| compound | method | remark | result |
|---|---|---|---|
| one adsorbed Mn atom on a (110)-oriented Cu substrate compressed by 1.5% along both in-plane directions | transition-state theory on RPBE with r2SCAN+rVV10's prefactor | not checked against measurements; the prefactor is assumed, and may be tenfold off | rate per path of exchange with a surface atom (25 °C) 4.9e+09 s⁻¹; rate per path of exchange with a surface atom (100 °C) 1.6e+10 s⁻¹; rate per path of exchange with a surface atom (250 °C) 6.4e+10 s⁻¹ |
| single tungsten adatom on tungsten (110) with silver on a quarter of the top-layer lattice sites | transition-state theory on PBEsol | not checked against measurements; the added element's arrangement is assumed; the prefactor is assumed, and may be tenfold off | rate per path of exchange with a surface atom (25 °C) 6.5e-21 s⁻¹; rate per path of exchange with a surface atom (100 °C) 3.5e-14 s⁻¹; rate per path of exchange with a surface atom (250 °C) 1.7e-06 s⁻¹; rate per path of exchange with a surface atom (400 °C) 0.035 s⁻¹ |
| Mn adatom on Al(110) | transition-state theory on PBEsol with r2SCAN+rVV10's prefactor | the same calculation in r2SCAN+rVV10 missed its lab check on barriers; the adatom is metastable, as it's lower once it enters or rearranges the surface; the prefactor is assumed, and may be tenfold off | rate per path of exchange with a surface atom (25 °C) 1.2e+07 s⁻¹; rate per path of exchange with a surface atom (100 °C) 1.5e+08 s⁻¹; rate per path of exchange with a surface atom (250 °C) 2.8e+09 s⁻¹; rate per path of exchange with a surface atom (400 °C) 1.4e+10 s⁻¹ |
| a single In adatom on Pt(100) | transition-state theory on r2SCAN+rVV10 | this method missed its lab check on barriers; the prefactor is assumed, and may be tenfold off | rate per path of exchange with a surface atom (25 °C) 37 s⁻¹; rate per path of exchange with a surface atom (100 °C) 6100 s⁻¹; rate per path of exchange with a surface atom (250 °C) 2.1e+06 s⁻¹; rate per path of exchange with a surface atom (400 °C) 5.4e+07 s⁻¹ |
| a single Co adatom on Ru(0001) with Ge in a quarter of its top layer | transition-state theory on r2SCAN+rVV10 with PBEsol's prefactor | not checked against measurements; the slab's magnetism may be an artefact; the added element's arrangement is assumed; the prefactor is assumed, and may be tenfold off | rate per path of exchange with a surface atom (25 °C) 1.4e-05 s⁻¹; rate per path of exchange with a surface atom (100 °C) 0.043 s⁻¹; rate per path of exchange with a surface atom (250 °C) 410 s⁻¹; rate per path of exchange with a surface atom (400 °C) 67000 s⁻¹ |
| a single W adatom on one layer of pseudomorphic Pt on Ir(111) | transition-state theory on RPBE | not checked against measurements; the added element's arrangement is assumed; the prefactor is assumed, and may be tenfold off | rate per path of exchange with a surface atom (25 °C) 1700 s⁻¹; rate per path of exchange with a surface atom (100 °C) 180000 s⁻¹; rate per path of exchange with a surface atom (250 °C) 3.8e+07 s⁻¹; rate per path of exchange with a surface atom (400 °C) 8.1e+08 s⁻¹ |
| Os adatom on Rh(110) | transition-state theory on RPBE with PBEsol's prefactor | the same calculation in r2SCAN+rVV10 missed its lab check on barriers; functionals disagree on its spin; the prefactor is assumed, and may be tenfold off | rate per path of exchange with a surface atom (25 °C) 480 s⁻¹; rate per path of exchange with a surface atom (100 °C) 39000 s⁻¹; rate per path of exchange with a surface atom (250 °C) 5.8e+06 s⁻¹; rate per path of exchange with a surface atom (400 °C) 9.4e+07 s⁻¹ |
| Ti adatom on Au(100) | transition-state theory on RPBE with r2SCAN+rVV10's prefactor | the same calculation in r2SCAN+rVV10 missed its lab check on barriers; the adatom is metastable, as it's lower once it enters or rearranges the surface; functionals disagree on its spin; the prefactor is assumed, and may be tenfold off; only a scale, as the barrier is under 3 kT | rate per path of exchange with a surface atom (25 °C) 1.9e+12 s⁻¹; rate per path of exchange with a surface atom (100 °C) 2.3e+12 s⁻¹; rate per path of exchange with a surface atom (250 °C) 2.8e+12 s⁻¹; rate per path of exchange with a surface atom (400 °C) 3.2e+12 s⁻¹ |
| a single Au adatom on Zn(0001) | transition-state theory on r2SCAN+rVV10 | this method missed its lab check on barriers; the prefactor is assumed, and may be tenfold off | rate per path of exchange with a surface atom (25 °C) 2.1 s⁻¹; rate per path of exchange with a surface atom (100 °C) 480 s⁻¹; rate per path of exchange with a surface atom (250 °C) 240000 s⁻¹; rate per path of exchange with a surface atom (400 °C) 7.5e+06 s⁻¹ |
| Si adatom on Ag(100) | transition-state theory on PBEsol with r2SCAN+rVV10's prefactor | the same calculation in r2SCAN+rVV10 missed its lab check on barriers; the prefactor is assumed, and may be tenfold off | rate per path of exchange with a surface atom (25 °C) 130000 s⁻¹; rate per path of exchange with a surface atom (100 °C) 4.3e+06 s⁻¹; rate per path of exchange with a surface atom (250 °C) 2.4e+08 s⁻¹; rate per path of exchange with a surface atom (400 °C) 2.3e+09 s⁻¹ |
| a single Y adatom on Pd(100) | transition-state theory on PBEsol | the same calculation in r2SCAN+rVV10 missed its lab check on barriers; the prefactor is assumed, and may be tenfold off | rate per path of exchange with a surface atom (25 °C) 0.00012 s⁻¹; rate per path of exchange with a surface atom (100 °C) 0.23 s⁻¹; rate per path of exchange with a surface atom (250 °C) 1200 s⁻¹; rate per path of exchange with a surface atom (400 °C) 140000 s⁻¹ |
| lone Cu adatom on the Sb-alloyed Ta(110) surface, with Sb in 25% of top-layer sites | transition-state theory on r2SCAN+rVV10 | not checked against measurements; the adatom is metastable, as it's lower once it enters or rearranges the surface; probably depends on the cell's size; the added element's arrangement is assumed; the prefactor is assumed, and may be tenfold off | rate per path of exchange with a surface atom (25 °C) 1.4 s⁻¹; rate per path of exchange with a surface atom (100 °C) 380 s⁻¹; rate per path of exchange with a surface atom (250 °C) 240000 s⁻¹; rate per path of exchange with a surface atom (400 °C) 8.3e+06 s⁻¹ |
| Ta adatom on Mo(211) | transition-state theory on PBEsol with r2SCAN+rVV10's prefactor | the same calculation in r2SCAN+rVV10 missed its lab check on barriers; the prefactor is assumed, and may be tenfold off | rate per path of exchange with a surface atom (25 °C) 4.2e-10 s⁻¹; rate per path of exchange with a surface atom (100 °C) 9.5e-06 s⁻¹; rate per path of exchange with a surface atom (250 °C) 0.87 s⁻¹; rate per path of exchange with a surface atom (400 °C) 490 s⁻¹ |
| a single Hf adatom on Ni(100) | transition-state theory on RPBE | the same calculation in r2SCAN+rVV10 missed its lab check on barriers; the prefactor is assumed, and may be tenfold off | rate per path of exchange with a surface atom (25 °C) 3.2e-06 s⁻¹; rate per path of exchange with a surface atom (100 °C) 0.012 s⁻¹; rate per path of exchange with a surface atom (250 °C) 130 s⁻¹; rate per path of exchange with a surface atom (400 °C) 24000 s⁻¹ |